First-principles data

vdW-DF3-opt1 run on Y5Ga2Sn (Fmmm), Sb substituting for Sn, 1 in 4 finished: DOS within ~0.4 eV of EF = 1.066 states/eV per atom
HSE06 hybrid DFT run on Pt4NiAl2Co3 (Amm2) finished: DOS within ~0.4 eV of EF = 0.204 states/eV per atom, spin polarization P close to the Fermi level = -4.66 %, largest local magnetic moment (spin contribution) = 2.432 μB
GGA-PBEsol run on Ca2Ir3Si (R-3m), Ni substituting for Si, 1 in 4 finished: DOS within ~0.4 eV of EF = 0.711 states/eV per atom
GGA-PBEsol run on SrIr2Zn (R-3m), neutral Ir vacancy, 32-atom cell finished: DOS within ~0.4 eV of EF = 0.661 states/eV per atom
r2SCAN+SOC run on NbTi4HfN6 (P4mm), neutral Ti-on-Nb antisite, 48-atom cell finished: DOS within ~0.4 eV of EF = 0.409 states/eV per atom
r2SCAN meta-GGA run on ZrHfCGe (P-6m2), neutral Zr-on-Hf antisite, 32-atom cell finished: DOS within ~0.4 eV of EF = 0.357 states/eV per atom
vdW-DF-C09 run on D019 Ir3Mo, La substituting for Mo, 1 in 6 finished: DOS within ~0.4 eV of EF = 0.598 states/eV per atom
GGA-PBEsol run on RhNb5Ta2 (I4/mmm), neutral Rh-site vacancy, 32-atom cell finished: DOS within ~0.4 eV of EF = 0.924 states/eV per atom
r2SCAN meta-GGA run on Ag4Cu (I4/mmm), neutral Ag-on-Cu antisite, 25-atom cell finished: DOS within ~0.4 eV of EF = 0.249 states/eV per atom
r2SCAN meta-GGA run on Au2RhY (I-4m2), neutral Rh-on-Au antisite (site 2 of 2), 32-atom cell finished: DOS within ~0.4 eV of EF = 0.503 states/eV per atom
SOGGA11 run on Pt8Co3Fe5 (Pm), neutral Co-on-Fe antisite (site 4 of 5), 32-atom cell finished: DOS within ~0.4 eV of EF = 0.999 states/eV per atom, spin polarization P close to the Fermi level = -45.13 %, net spin magnetization integrated over the cell = 44.47 μB, largest local magnetic moment (spin contribution) = 2.958 μB
r2SCAN+SOC run on AuMgBa2 (R3m) finished: DOS within ~0.4 eV of EF = 0.928 states/eV per atom
HSE06 hybrid DFT run on Al3AgTa2 (P63/mmc), neutral Ag-site vacancy, 36-atom cell finished: DOS within ~0.4 eV of EF = 0.201 states/eV per atom
TM run on Rh4TiMg3 (P4/mmm) finished: DOS within ~0.4 eV of EF = 0.412 states/eV per atom
BEEF-vdW run on ZnCuHf4 (P4/mcc), neutral Cu-site vacancy, 24-atom cell finished: DOS within ~0.4 eV of EF = 1.063 states/eV per atom
GGA-PBEsol run on Ni5Ru2Ge2Si2 (P3m1), Cu substituting for Ni (next to 1 Ge, 3 Ni, 6 Ru and 4 Si), 1 in 15 finished: DOS within ~0.4 eV of EF = 0.544 states/eV per atom
GGA-PBEsol run on Zr2Ir2NiCuAl2 (P-4m2), Hf substituting for Zr, 12.5% Hf finished: DOS within ~0.4 eV of EF = 0.624 states/eV per atom
r2SCAN meta-GGA run on Cu3Ba2O4Br2 (Fmmm), Ga substituting for Cu (site 1 of 2), 1 in 9 finished: DOS within ~0.4 eV of EF = 0.147 states/eV per atom, spin polarization P close to the Fermi level = 10.35 %, net spin magnetization integrated over the cell = 2.274 μB, largest local magnetic moment (spin contribution) = 0.660 μB
GGA-PBEsol run on Ga2Pd4ZrSc (P-6m2), neutral Zr-site vacancy, 32-atom cell finished: DOS within ~0.4 eV of EF = 0.565 states/eV per atom
revTPSS run on ScTiO (P4/nmm), W substituting for Ti, 1 in 8 finished: DOS within ~0.4 eV of EF = 0.756 states/eV per atom
rVV10 run on Pb3La5Se (P63/mcm), neutral interstitial Xe, 36-atom cell finished: DOS within ~0.4 eV of EF = 0.771 states/eV per atom
r2SCAN meta-GGA run on SrCaGaSi (Amm2), La substituting for Ca, 1 in 7 finished: DOS within ~0.4 eV of EF = 0.374 states/eV per atom
vdW-DF-cx run on Sn3Ir4La2Ge (P-4m2), neutral Ir self-interstitial, 30-atom cell finished: DOS within ~0.4 eV of EF = 0.522 states/eV per atom
OFR2 run on NiPt4V3 (Pmmm), neutral Pt-site vacancy (next to 4 Ni, 4 Pt and 4 V), 32-atom cell finished: DOS within ~0.4 eV of EF = 1.052 states/eV per atom